Computed values

- Si solute at a symmetric Σ11 (113)/[1-10] tilt boundary in BCC W, 1.0 solute atoms per nm²: r2SCAN (remark: this method missed its lab check) energy change on moving the solute from its most stable bulk W site to the most stable segregation site (negative if bound) -1.91 eV
- amorphous indium zinc oxide with an atomic In:Zn ratio of 1:5, O atom (bonded to 1 In and 3 Zn; 3.10 Å from the defect) at an O vacancy holding one H (charge +1; as H on metal; the missing O was bonded to 1 In and 3 Zn; nearest metals Zn at 2.1 Å, Zn at 2.2 Å, Zn at 2.4 Å, In at 2.4 Å and Zn at 3.1 Å): HSE06 on r2SCAN geometries (remark: such values missed their lab check; a learned potential made the glass) ¹⁷O QCC (C_Q) -3.23 MHz
- SiO2 (11-20) [P3121], α-quartz structure, 17.2 Å slab, relaxed in the 1×1 cell, a corrugated cut whose sides interlock by 1.41 Å, with O outermost on both sides, on one of the slab's two faces, for the outermost O atom: r2SCAN (remark: may depend on the slab's thickness; the slab may have begun to change phase, so it may depend on the thickness; the clean faces are a reconstruction, which may need heat to form) outward relaxation from the bulk position (lower of 2 distinct values) -1.23 Å, Δz relative to the bulk site, outward positive, highest of 2 distinct values -0.76 Å, minimum of 2 distinct lateral relaxations relative to the bulk site 1.77 Å, lateral relaxation from the bulk lattice site (higher of 2 distinct values) 2.23 Å, Bader partial charge Q_B (min. of 2 distinct values) -1.60 e, Bader charge (higher of 2 distinct values) -1.59 e
- zinc-blende GaP [F-43m], Au on Ga's site, charge +1, spin 3/2, about Td symmetry, nucleus: P with 4 Ga at 2.36 to 2.37 Å, 5.95 Å from the atom with the most spin, mean of 12 alike: DD-PBE0 on HSE06 geometries (remark: the ground state is unsure; the isotropic part lacks core polarization) isotropic hfcc a(³¹P) 9.60 MHz, dipolar ³¹P hyperfine coupling T (A∥ = A_iso + 2T) 5.29 MHz
- Bi on Ru's site in amorphous Ru72B28, mean over sites: r2SCAN (remark: not checked against measurements; a learned potential made the glass; other atoms move most in some hops; some hops end in hardly any well; only 1 site gave a value; sites were chosen for an easy hop of the host's atom) hopping barrier to a neighbouring vacant Ru site 0.26 eV
- polar orthorhombic (Pca21) Hf0.5Zr0.5O2 with Sr on 3.12% of the cation sites and compensating vacancies on 1.56% of the O sites, (111) film at +3% biaxial strain, one quasi-random Zr16Hf15SrO63 cell, uniform polarization reversal with the polar and spacer layers swapping roles: r2SCAN+rVV10 mean anion displacement relative to the cations 0.459 Å, effective charge of an anion over its travel -1.95 e
- uncovered (111) face of copper, band of the bend of CH bonded to two C (mixed with the bend of CH bonded to two C and Ru; bend of CH bonded to two C and Cu; one mode per cell) at the reacting site after the step RuCp2 → Ru(C5H5)* + C5H5*, 0.9 nm² cell: r2SCAN+rVV10 (remark: the product may have lower forms) contrib. of named motion to band 46 %
- amorphous In-Ga-Zn-O (In:Ga:Zn = 1:3:6), Ga atom (bonded to 4 O; 3.34 Å from the defect) at an O vacancy (charge 0; the missing O was bonded to 1 Ga and 3 Zn; nearest metals Zn at 1.4 Å, Ga at 1.6 Å, Zn at 2.4 Å, Zn at 2.6 Å and Zn at 3.3 Å): LAK on r2SCAN geometries (remark: such values missed their lab check; a learned potential made the glass; includes a lasting rearrangement of the glass) ⁷¹Ga QCC (C_Q) 15.7 MHz